Calculated properties

[GGA-PBEsol] a (001) superlattice of perovskite SrTiO3 and BaZrO3, 2 and 2 cation planes in turn, stress-free (remark: not checked against measurements): energy relative to 0.5 perovskite SrTiO3 + 0.5 perovskite BaZrO3 = 115.9 meV per formula unit